formula	symmetry	case	functional	remark	result
rhombohedral MgTi₂Pd₄Zn	R3̄m, rhombohedral	-	N12	-	DOS near EF (about ±0.4 eV) 0.898 states/eV per atom
hexagonal Hf₃Rh₃Ni₂B	P6̄2m, hexagonal	neutral Ni-on-Hf antisite defect, supercell of 27 atoms	r2SCAN meta-GGA	-	DOS near EF (about ±0.4 eV) 0.466 states/eV per atom
rhombohedral Pd₃Tl₂Se₂	R3̄m, rhombohedral	-	rev-vdW-DF2	-	DOS near EF (about ±0.4 eV) 0.540 states/eV per atom
rhombohedral YPdAu₄	R3m, rhombohedral	Li substitutional on Au (6-fold site), substitution level 1/16	r2SCAN+SOC	-	DOS near EF (about ±0.4 eV) 0.387 states/eV per atom
cubic perovskite BaMoO₃	-	Te substitutional on Mo, 12.5% Te-doped	DFT (PBEsol)	doubtful: the cell's symmetry or starting geometry may have kept it from a lower structure	DOS near EF (about ±0.4 eV) 0.359 states/eV per atom
rhombohedral Ti₇MoC₄	R3m, rhombohedral	neutral C vacancy (next to 6 Ti), supercell of 24 atoms	HSE06 hybrid DFT	-	DOS near EF (about ±0.4 eV) 0.535 states/eV per atom
triclinic Nb₆WC₂N₅	P1, triclinic	neutral N vacancy (site 3 of 5), supercell of 28 atoms	HSE06 hybrid DFT	-	DOS near EF (about ±0.4 eV) 0.215 states/eV per atom
orthorhombic InB₃P₂As₂	Amm2, orthorhombic	Te substitutional on As, substitution level 1/18	BEEF-vdW	-	DOS near EF (about ±0.4 eV) 0.124 states/eV per atom
tetragonal Y₂RuPt₃Ga₄	P4̄m2, tetragonal	neutral Pt-on-Ga antisite defect (site 1 of 3), supercell of 30 atoms	r2SCAN meta-GGA	-	DOS near EF (about ±0.4 eV) 0.449 states/eV per atom
PdNi5Se8	I-4m2	neutral Se vacancy (next to 4 Ni), 28-atom cell	OFR2	-	DOS near EF (about ±0.4 eV) 0.580 states/eV per atom
monoclinic SrPdPO₅	C2/c, monoclinic	Ir substitutional on Pd, substitution level 1/4	HSE06 hybrid DFT	-	DOS near EF (about ±0.4 eV) 0.005 states/eV per atom; total spin moment per cell 1 Bohr magnetons; largest on-site spin moment 0.315 Bohr magnetons
monoclinic TaNb₅Mo₆	C2/m, monoclinic	Hf substitutional on Nb (site 3 of 3), substitution level 1/10	SG4	-	DOS near EF (about ±0.4 eV) 0.807 states/eV per atom
ZrHf2Se	Cmcm	-	DFT-LDA	-	DOS near EF (about ±0.4 eV) 0.648 states/eV per atom
D03 Fe₃Ga	-	Hg substitutional on Ga, 25% Hg-doped	AM05	doubtful: the average over energy may be far from the value at the Fermi level itself, and can even change the other way	DOS near EF (about ±0.4 eV) 0.965 states/eV per atom; spin polarization P close to the Fermi level -36.42 %
monoclinic VPtS₄	C2/m, monoclinic	-	rVV10	-	DOS near EF (about ±0.4 eV) 0.411 states/eV per atom; spin polarization P close to the Fermi level 44.22 %; largest on-site spin moment 1.013 Bohr magnetons
orthorhombic CrPd₆Zn	Pmmm, orthorhombic	Au substitutional on Zn, substitution level 1/4	HISS	-	DOS near EF (about ±0.4 eV) 0.399 states/eV per atom; spin polarization P close to the Fermi level -35.01 %; total spin moment per cell 3.655 Bohr magnetons; largest on-site spin moment 3.649 Bohr magnetons
hollandite KCr₄O₈	-	neutral Cr vacancy, supercell of 26 atoms	r2SCAN+rVV10	-	DOS near EF (about ±0.4 eV) 0.240 states/eV per atom; spin polarization P close to the Fermi level 100 %; total spin moment per cell 12 Bohr magnetons; largest on-site spin moment 1.922 Bohr magnetons
tetragonal Pd₃Au₄Bi	I4/mmm, tetragonal	neutral Bi vacancy, supercell of 32 atoms	r2SCAN+SOC	-	DOS near EF (about ±0.4 eV) 0.495 states/eV per atom
Mg4Sc3Ag	P4/mmm	Cd substituting for Sc (14-fold site), 1 in 12	MS-B86bl	-	DOS near EF (about ±0.4 eV) 0.733 states/eV per atom
L12 Pt₃Sn	-	Al substitutional on Pt, substitution level 1/24	N12	-	DOS near EF (about ±0.4 eV) 0.366 states/eV per atom
trigonal Zr₆IrTe₂	P31m, trigonal	-	OFR2	-	DOS near EF (about ±0.4 eV) 0.692 states/eV per atom
monoclinic SrPdIn₄	P2₁/m, monoclinic	-	SG4	-	DOS near EF (about ±0.4 eV) 0.403 states/eV per atom
tetragonal Ni₅AlAs	P4/mmm, tetragonal	neutral Ni vacancy (10-fold site), supercell of 28 atoms	DFT (PBEsol)	-	DOS near EF (about ±0.4 eV) 0.427 states/eV per atom
tetragonal ScZrAl	I4mm, tetragonal	Ta substitutional on Zr, substitution level 1/9	HSE06 hybrid DFT	-	DOS near EF (about ±0.4 eV) 0.542 states/eV per atom